Simulation summary

CoSnF6 (R-3), Fe substituting for Co, 1 in 4 by r²SCAN+rVV10 (remark: doubtful: it includes the strain energy of another functional's geometry) => substitution energy -0.04 eV